{"compound": "alpha-ThSi2-type LaSi2", "space_group": "I41/amd", "system": "(001) surface, ending in Si over La", "method": "r2SCAN meta-GGA", "vacuum work function [eV]": 4.46}
{"compound": "iridium(VI) oxide (IrO3)", "space_group": "P6322", "system": "(10-11)-oriented surface, terminated by a half layer of O over O, O and Ir", "method": "r2SCAN meta-GGA", "vacuum work function [eV]": 6.92}
{"compound": "SnAuSm", "space_group": "P63mc", "system": "(0001)-oriented surface, terminated by a half layer of Sm over Sn", "method": "r2SCAN meta-GGA", "vacuum work function [eV]": 2.68}
{"compound": "MgAg3Zn4", "space_group": "Immm", "system": "(011) surface, ending in Zn over Ag", "method": "r2SCAN meta-GGA", "vacuum work function [eV]": 3.96}
{"compound": "Zn2RuSc3", "space_group": "P4/mmm", "system": "(001)-oriented surface, terminated by Sc over Ru", "method": "r2SCAN meta-GGA", "vacuum work function [eV]": 3.14}
{"compound": "WC-type ZrSe", "system": "(10-11)-oriented surface, terminated by Zr over Se", "method": "r2SCAN meta-GGA", "vacuum work function [eV]": 2.90}
{"compound": "InPd6V", "space_group": "P4/mmm", "system": "(101)-oriented surface, terminated by Pd over VPd", "method": "r2SCAN meta-GGA", "vacuum work function [eV]": 4.31}
{"compound": "IrRhMg4La2", "space_group": "Amm2", "system": "(010)-oriented surface, terminated by IrRhMg4La2 over IrRhMg4La2", "method": "r2SCAN meta-GGA", "vacuum work function [eV]": 3.15}
{"compound": "InBiSe2", "space_group": "C2/m", "system": "(001)-oriented surface, terminated by a half layer of Se over BiSe", "method": "r2SCAN+rVV10", "vacuum work function [eV]": 5.63}
{"compound": "AlYC", "space_group": "Cmcm", "system": "(010)-oriented surface, terminated by Al over YC", "method": "r2SCAN+rVV10", "vacuum work function [eV]": 4.67}
{"compound": "Co12Ca2P7", "space_group": "P-6", "system": "(10-10)-oriented surface, terminated by Co over P and Ca", "method": "r2SCAN meta-GGA", "vacuum work function [eV]": 3.51}
{"compound": "C15 Mg2Th", "system": "(110)-oriented surface, terminated by a half layer of Mg over ThMg", "method": "r2SCAN meta-GGA", "vacuum work function [eV]": 3.61}
{"compound": "SnAgLu", "space_group": "P-62m", "system": "(10-10)-oriented surface, terminated by SnAgLu over Ag", "method": "r2SCAN meta-GGA", "vacuum work function [eV]": 3.72}
{"compound": "IrMn3", "space_group": "P63/mmc", "system": "(10-10)-oriented surface, terminated by 2 Mn over MnIr", "method": "r2SCAN meta-GGA", "vacuum work function [eV]": 4.28}
{"compound": "ZrSc4N5", "space_group": "Immm", "system": "(010)-oriented surface, terminated by ZrSc4N5 over ZrSc4N5", "method": "r2SCAN meta-GGA", "vacuum work function [eV]": 2.37}
{"compound": "Ti2AlN", "space_group": "P63/mmc", "system": "(10-11) surface, ending in Al over Ti", "method": "r2SCAN meta-GGA", "vacuum work function [eV]": 3.93}
{"compound": "SnCdAsP", "space_group": "R3m", "system": "(10-11)-oriented surface, terminated by a half layer of As over Cd", "method": "r2SCAN+rVV10", "vacuum work function [eV]": 5.13}
{"compound": "Al3Hf2", "space_group": "Fdd2", "system": "(100)-oriented surface, terminated by HfAl over Al", "method": "r2SCAN meta-GGA", "vacuum work function [eV]": 3.95}
{"compound": "BaMg2PtAg", "space_group": "I4mm", "system": "(110) surface, ending in 2 Mg over BaPtAg", "method": "r2SCAN meta-GGA", "vacuum work function [eV]": 3.49}
{"compound": "GaSi64", "space_group": "P-43m", "system": "(110) surface, ending in GaSi16 over 16 Si", "method": "r2SCAN meta-GGA", "vacuum work function [eV]": 4.86}
{"compound": "Al2NiTi3O", "space_group": "Fd-3m", "system": "(110)-oriented surface, terminated by Ti2NiAl2O over Al", "method": "r2SCAN meta-GGA", "vacuum work function [eV]": 3.97}
{"compound": "V5MnO12", "space_group": "C2", "system": "(110)-oriented surface, terminated by a half layer of O over VO (out of VO2) and O", "method": "r2SCAN meta-GGA", "vacuum work function [eV]": 5.87}
{"compound": "Ru2EuSi2", "space_group": "I4/mmm", "system": "(001)-oriented surface, terminated by Si over 2 Ru", "method": "r2SCAN meta-GGA", "vacuum work function [eV]": 4.86}
{"compound": "Al2Co3Mn", "space_group": "P-3m1", "system": "(10-10)-oriented surface, terminated by MnCo2Al over Co2Al2", "method": "r2SCAN meta-GGA", "vacuum work function [eV]": 4.31}